- rocksalt PbTe, neutral tellurium-on-lead antisite, supercell size: 32 atoms: DFT (r2SCAN) mean outward displacement of first-shell atoms from the defect site 0.012 Å, largest displacement magnitude among host-lattice atoms 0.015 Å
- In6PSb5 (P-3m1, #164): DFT-PBE mean atomic volume 27.7 Å³/atom
- In4Te2SeS, freestanding sheet: revPBE+D3(BJ) (remark: doubtful) E_vac − E_CBM 3.90 eV
- CaPd2As2 (P4/mmm): LAK mean density of states in a window of roughly ±0.4 eV centred on E_F 0.366 states/eV per atom
- 1T-PtSSe, freestanding sheet, 2L: DFT (LDA) (remark: doubtful) ionisation energy 5.87 eV
- (110) Fe2Ni surface (I4/mmm, #139), 5.2-Å-thick slab: DFT-PBEsol mean density of states in a window of roughly ±0.2 eV centred on E_F 1.080 states/eV per atom, spin polarization near the Fermi level -66.58 %, max. atomic spin moment m_s 2.844 μ_B
- (010) Ga3P2As surface (Imm2, #44), 11.8-Å-thick slab: SCAN (remark: doubtful: it includes the strain energy of another functional's geometry) surface energy σ 0.90 J m-2
- Al2TeSe (R3m, #160): DFT (LDA) mean atomic volume 26.9 Å³/atom
- (11-20) InGaPAs surface (R3m, #160), 4.1-Å-thick slab: DFT-PBE nearest-neighbor distance averaged over all atoms 2.409 Å, film thickness measured between the outermost atomic centers 2.584 Å, shortest interatomic distance 2.348 Å
- Y2ScInN4 (C2/m), (010) surface, 6.7 Å film: r2SCAN+D3(BJ)-ATM surface energy σ 2.31 J m-2
- LuTlPI, S substituting for I in a sheet, 25% S: DFT-PBE (remark: doubtful) work function 5.24 eV
- (110) rocksalt MgO surface, 13.4-Å-thick slab: SevenNet-l3i5 (machine-learned potential) surface energy σ 2.06 J m-2 [measured: MgO (Fm-3m): mean surface energy = 0.957 J/m² (surface free energy, from surface enthalpy and entropy, powder heat capacity calorimetry)]